First-principles data

Ti3SiC4 (P-43m) | DFT (PBEsol) | hole effective mass m_h* harmonically averaged over directions: 1.241 m_e
InGa2Al3As6 (Pm) | DFT-LDA | hole effective mass m_h* harmonically averaged over directions: 0.141 m_e
SiO2 (P6_422) | DFT (PBE) (remark: doubtful) | hole effective mass m_h* harmonically averaged over directions: 2.983 m_e
ZrPtS2Se2, sheet, +1.5% biaxial strain in its plane | DFT (r2SCAN) | hole effective mass m_h* harmonically averaged over directions: 0.774 m_e | strain energy: 4.248 meV atom⁻¹ | average in-plane stress σ_2D (+ tensile, − compressive): 1.226 N/m
Cu2InAlO4 (C2/m) | AM05 (remark: doubtful) | hole effective mass m_h* harmonically averaged over directions: 3.073 m_e
ordered MgZr0.5Ti0.5O3 (Fm-3m) | vdW-DF (remark: doubtful) | hole effective mass m_h* harmonically averaged over directions: 1.606 m_e
InAlBN3 (P3m1) | DFT-LDA (remark: doubtful) | hole effective mass m_h* harmonically averaged over directions: 0.578 m_e
ordered Cd0.5Zn0.5Cl2 (C2/m) | DFT (PBE) (remark: doubtful) | hole effective mass m_h* harmonically averaged over directions: 1.408 m_e
monoclinic NaOH, +2% biaxial strain parallel to (001) | PBE+D4 (remark: doubtful) | hole effective mass m_h* harmonically averaged over directions: 1.367 m_e
YSc2In2N5 (R-3m), +1% biaxial strain parallel to (11-20) | DFT (PBEsol) | hole effective mass m_h* harmonically averaged over directions: 0.418 m_e | strain energy: 2.779 meV atom⁻¹ | mean in-plane normal stress in the tension-positive convention: 3.824 GPa
scheelite-type AgTcO4 (I4_1/a), +3% uniaxial deformation along [001] | DFT (PBEsol) (remark: doubtful) | hole effective mass m_h* harmonically averaged over directions: 2.201 m_e
layered perovskite Rb2MnF4 | DFT (PBEsol) (remark: doubtful) | hole effective mass m_h* harmonically averaged over directions: 7.499 m_e
AlNbO4 (P-4m2), at p = 12 GPa | DFT (PBE) (remark: doubtful) | hole effective mass m_h* harmonically averaged over directions: 1.144 m_e
MgCl2 (P42/mnm) | PBEsol+D3 | hole effective mass m_h* harmonically averaged over directions: 1.391 m_e
SnO2 (P3_121) | GLLB-SC (remark: doubtful) | hole effective mass m_h* harmonically averaged over directions: 2.134 m_e
Y2Sc2InN5 (R3m) | DFT (PBE) | hole effective mass m_h* harmonically averaged over directions: 0.421 m_e